We ran PBEsol on Pb2 Se1 Te1 in R-3m (biaxial ε∥ = -1%, (0001) plane) and found that its lattice strain perpendicular to the (0001) planes is 1.068 %.
When wurtzstannite Ag₂ZnSnS₄ is calculated with SevenNet-0 (machine-learned potential), the mean atomic volume is 23.8 A^3/atom.
When rock-salt TaC in Fm-3m is calculated with PBE, the bulk modulus B is 327 GPa. When it is measured, the bulk modulus is 330 GPa.
When F9 K3 Mn2 Ni1 in P6₃/mmc is calculated with PBE+U, the mean atomic volume is 15.2 A^3/atom.
We ran r2SCAN+rVV10 on Hf2 N3 Zr2 in R3m (biaxial ε∥ = +0.8%, (0001) plane) and found that its N(E) within ~0.2 eV of EF is 0.629 states/eV per atom.
When K2NiF4-type Ba₂ZrO₄ is calculated with PBE, the low-frequency dielectric constant is 40.4.
We ran BLYP on CdMn2SnO6 in R3 and found that its highest spin magnetic moment among all atomic sites is 4.009 μB.
When Co1 Fe2 Ni1 in Pmmm ([010] axis strained uniaxially by -1%) is calculated with LAK, the N(E) within ~0.2 eV of EF is 0.812 states/eV per atom, the Fermi velocity averaged over the Fermi surface is 3.359 10⁵ m/s, the spin polarization near the Fermi level is -69.85 % and the highest spin magnetic moment among all atomic sites is 2.916 μB.